Computed values

BSeBr (space group Pnma, No. 62) by DFT-HSE06 => theoretical min. direct gap 2.99 eV
rhombohedral LaOF by DFT-HSE06 => theoretical min. direct gap 5.85 eV